Simulation summary

amorphous InGaZnO4 (cooled at 3 K/ps), Ga atom (bonded to 4 O; 2.71 Å from the defect) at interstitial H (charge -1; as H on metal; nearest metals Ga at 1.6 Å, Zn at 2.0 Å, Ga at 2.7 Å, Ga at 2.8 Å and Zn at 3.0 Å)
functional: LAK on r²SCAN geometries
remark: such values missed their lab check; a learned potential made the glass; usually not the lowest form at this charge
C_Q (e²qQ/h) of ⁷¹Ga: 19.2 MHz

amorphous In-Ga-Zn-O (In:Ga:Zn = 2:2:1), Ga atom (bonded to 5 O; 3.54 Å from the defect) at interstitial H (charge -1; as H on metal; nearest metals In at 2.0 Å, Ga at 2.1 Å, In at 2.2 Å, Ga at 2.6 Å and Ga at 3.0 Å)
functional: LAK on r²SCAN geometries
remark: such values missed their lab check; a learned potential made the glass; usually not the lowest form at this charge
C_Q (e²qQ/h) of ⁷¹Ga: -10.7 MHz

amorphous-phase Ga2O3, Ga atom (bonded to 4 O; 3.94 Å from the defect) at an O vacancy holding one H (charge +1; as H on metal; the missing O was bonded to 3 Ga; nearest metals Ga at 1.8 Å, Ga at 2.0 Å, Ga at 2.9 Å, Ga at 3.0 Å and Ga at 3.4 Å)
functional: HSE06 on r²SCAN geometries
remark: such values missed their lab check; a learned potential made the glass
C_Q (e²qQ/h) of ⁷¹Ga: 25.3 MHz

amorphous In-Ga oxide (In:Ga = 1:5), Ga atom (bonded to 4 O; 3.96 Å from the defect) at an O vacancy holding one H (charge +1; as H on metal; the missing O was bonded to 3 Ga; nearest metals Ga at 1.8 Å, Ga at 1.8 Å, Ga at 2.2 Å, Ga at 3.5 Å and Ga at 3.9 Å)
functional: LAK on r²SCAN geometries
remark: such values missed their lab check; a learned potential made the glass
C_Q (e²qQ/h) of ⁷¹Ga: 21.8 MHz

amorphous In-Ga-Zn oxide (In:Ga:Zn = 1:1:2), Ga atom (bonded to 4 O; 3.46 Å from the defect) at an O vacancy (charge +2; the missing O was bonded to 2 In and 2 Zn; nearest metals In at 2.0 Å, Zn at 2.4 Å, In at 2.5 Å, Zn at 3.2 Å and Zn at 3.3 Å)
functional: LAK on r²SCAN geometries
remark: such values missed their lab check; a learned potential made the glass; includes a lasting rearrangement of the glass
C_Q (e²qQ/h) of ⁷¹Ga: 30.0 MHz

amorphous In-Ga-Zn-O (In:Ga:Zn = 1:4:1), Ga atom (bonded to 4 O; 3.26 Å from the defect) at interstitial H (charge -1; as a hydroxyl; nearest metals Ga at 2.4 Å, Ga at 2.5 Å, Ga at 2.9 Å, In at 3.1 Å and Ga at 3.3 Å)
functional: HSE06 on r²SCAN geometries
remark: such values missed their lab check; a learned potential made the glass; metals trap two of the electrons, and in HSE06 such forms are almost never as stable as charge +1
C_Q (e²qQ/h) of ⁷¹Ga: -11.8 MHz

amorphous In-Ga-Zn-O (In:Ga:Zn = 1:3:2), Ga atom (with a share of the trapped electrons; neighbours O at 1.84, 1.88 and 1.92 Å; nearest metal In at 2.65 Å; 4.57 Å from the defect) at interstitial H (charge -1; as a hydroxyl; nearest metals Ga at 2.4 Å, Zn at 2.5 Å, Zn at 2.5 Å, Zn at 2.7 Å and Ga at 2.7 Å)
functional: HSE06 on r²SCAN geometries
remark: such values missed their lab check; a learned potential made the glass; metals trap two of the electrons, and in HSE06 such forms are almost never as stable as charge +1; includes a lasting rearrangement of the glass; the sign means little, as η is near 1
C_Q (e²qQ/h) of ⁷¹Ga: 12.4 MHz
ηQ: 0.98

a-GaZnO (Ga:Zn = 1:1), Ga atom (bonded to 4 O; 3.48 Å from the defect) at interstitial H (charge +1; as a hydroxyl; nearest metals Zn at 2.3 Å, Zn at 2.4 Å, Zn at 2.5 Å, Zn at 2.8 Å and Zn at 3.2 Å)
functional: LAK on r²SCAN geometries
remark: such values missed their lab check; a learned potential made the glass
C_Q (e²qQ/h) of ⁷¹Ga: -7.4 MHz

amorphous In-Ga-Zn oxide (In:Ga:Zn = 3:1:2), Ga atom (bonded to 4 O; 3.42 Å from the defect) at an O vacancy holding two H (charge +2; as one H on metal and a hydroxyl; the missing O was bonded to 1 In, 1 Ga and 2 Zn; nearest metals Zn at 1.7 Å, Ga at 2.0 Å, Zn at 2.1 Å, In at 3.0 Å and Ga at 3.4 Å)
functional: HSE06 on r²SCAN geometries
remark: such values missed their lab check; a learned potential made the glass; includes a lasting rearrangement of the glass
C_Q (e²qQ/h) of ⁷¹Ga: -14.8 MHz

a-GaZnO (Ga:Zn = 2:1), Ga atom (bonded to 4 O at 1.83 to 1.91 Å), defect-free quenched configuration #1
functional: HSE06 on r²SCAN geometries
remark: such values missed their lab check; a learned potential made the glass
C_Q (e²qQ/h) of ⁷¹Ga: -9.9 MHz

amorphous In-Ga oxide (In:Ga = 3:1), Ga atom (bonded to 4 O; 3.86 Å from the defect) at an O vacancy (charge +2; the missing O was bonded to 4 In; nearest metals In at 2.3 Å, In at 2.3 Å, In at 2.5 Å, In at 3.0 Å and In at 3.2 Å)
functional: DFT (r2SCAN)
remark: such values missed their lab check; a learned potential made the glass; includes a lasting rearrangement of the glass
C_Q (e²qQ/h) of ⁷¹Ga: 19.0 MHz
ηQ: 0.39

a-InGaO (In:Ga = 1:2), Ga atom (bonded to 4 O at 1.81 to 1.89 Å) (the 2nd highest in coupling of 3 such), defect-free quenched configuration #2
functional: LAK on r²SCAN geometries
remark: such values missed their lab check; a learned potential made the glass
C_Q (e²qQ/h) of ⁷¹Ga: -15.4 MHz

amorphous In-Ga-Zn-O (In:Ga:Zn = 4:1:1), Ga atom (bonded to 4 O at 1.82 to 1.90 Å), defect-free quenched configuration #3
functional: r²SCAN with semicore states
remark: such values missed their lab check; a learned potential made the glass
C_Q (e²qQ/h) of ⁷¹Ga: 18.2 MHz

amorphous In-Ga-Zn-O (In:Ga:Zn = 2:1:1), Ga atom (bonded to 4 O; 2.79 Å from the defect) at interstitial H (charge -1; as a hydroxyl; nearest metals Zn at 2.5 Å, Zn at 2.6 Å, In at 2.6 Å, In at 2.8 Å and Ga at 2.8 Å)
functional: HSE06 on r²SCAN geometries
remark: such values missed their lab check; a learned potential made the glass; metals trap two of the electrons, and in HSE06 such forms are almost never as stable as charge +1; includes a lasting rearrangement of the glass
C_Q (e²qQ/h) of ⁷¹Ga: 26.7 MHz

amorphous In-Ga-Zn-O (In:Ga:Zn = 1:2:1), Ga atom (bonded to 5 O; 3.32 Å from the defect) at interstitial H (charge +1; as a hydroxyl; nearest metals Ga at 2.5 Å, Ga at 2.5 Å, In at 2.6 Å, Ga at 2.9 Å and Ga at 3.3 Å)
functional: HSE06 on r²SCAN geometries
remark: such values missed their lab check; a learned potential made the glass
C_Q (e²qQ/h) of ⁷¹Ga: 8.7 MHz

amorphous In-Ga oxide (In:Ga = 1:1), Ga atom (bonded to 4 O; 3.34 Å from the defect) at interstitial H (charge -1; as a hydroxyl; nearest metals In at 2.7 Å, In at 2.7 Å, Ga at 2.9 Å, In at 3.0 Å and In at 3.0 Å)
functional: HSE06 on r²SCAN geometries
remark: such values missed their lab check; a learned potential made the glass; metals trap two of the electrons, and in HSE06 such forms are almost never as stable as charge +1
C_Q (e²qQ/h) of ⁷¹Ga: -17.0 MHz

amorphous In-Ga-Zn-O (In:Ga:Zn = 3:1:1), Ga atom (bonded to 4 O; 3.59 Å from the defect) at an O vacancy holding one H (charge -1; as H on metal; the missing O was bonded to 2 In and 2 Zn; nearest metals Zn at 2.0 Å, In at 2.3 Å, In at 2.4 Å, Ga at 2.5 Å and Zn at 2.6 Å)
functional: DFT (r2SCAN)
remark: such values missed their lab check; a learned potential made the glass; it may ionize in a larger cell; metals trap two of the electrons, and in HSE06 such forms are almost never as stable as charge +1
C_Q (e²qQ/h) of ⁷¹Ga: -13.1 MHz
ηQ: 0.66

amorphous In-Ga-Zn-O (In:Ga:Zn = 1:3:6), Ga atom (bonded to 4 O; 3.17 Å from the defect) at an O vacancy (charge +2; the missing O was bonded to 1 In and 2 Zn; nearest metals In at 2.3 Å, Zn at 2.6 Å, Zn at 2.9 Å, Zn at 2.9 Å and Zn at 3.1 Å)
functional: DFT (r2SCAN)
remark: such values missed their lab check; a learned potential made the glass
C_Q (e²qQ/h) of ⁷¹Ga: -14.9 MHz
ηQ: 0.71

amorphous In-Ga-Zn-O (In:Ga:Zn = 2:1:2), Ga atom (bonded to 5 O at 1.84 to 2.09 Å), defect-free quenched configuration #4
functional: DFT (r2SCAN)
remark: such values missed their lab check; a learned potential made the glass
C_Q (e²qQ/h) of ⁷¹Ga: -20.2 MHz
ηQ: 0.13

a-GaZnO (Ga:Zn = 5:1), Ga atom (bonded to 4 O; 3.77 Å from the defect) at interstitial H (charge +1; as a hydroxyl; nearest metals Zn at 2.4 Å, Ga at 2.6 Å, Ga at 2.6 Å, Zn at 2.8 Å and Zn at 2.8 Å)
functional: HSE06 on r²SCAN geometries
remark: such values missed their lab check; a learned potential made the glass
C_Q (e²qQ/h) of ⁷¹Ga: 26.9 MHz

amorphous In-Ga oxide (In:Ga = 2:1), Ga atom (bonded to 4 O at 1.81 to 1.88 Å) (the higher in coupling of 2 such), defect-free, quenched sample 1
functional: r²SCAN with semicore states
remark: such values missed their lab check; a learned potential made the glass
C_Q (e²qQ/h) of ⁷¹Ga: 28.3 MHz

amorphous In-Ga-Zn oxide (In:Ga:Zn = 2:3:1), Ga atom (bonded to 4 O at 1.83 to 1.91 Å), defect-free, quenched sample 1
functional: r²SCAN with semicore states
remark: such values missed their lab check; a learned potential made the glass
C_Q (e²qQ/h) of ⁷¹Ga: 22.5 MHz

a-GaZnO (Ga:Zn = 1:2), Ga atom (bonded to 4 O; 3.57 Å from the defect) at interstitial H (charge -1; as H on metal; nearest metals Zn at 1.6 Å, Zn at 1.7 Å, Zn at 2.9 Å, Ga at 3.0 Å and Zn at 3.2 Å)
functional: HSE06 on r²SCAN geometries
remark: such values missed their lab check; a learned potential made the glass; usually not the lowest form at this charge; the sign means little, as η is near 1
C_Q (e²qQ/h) of ⁷¹Ga: -21.3 MHz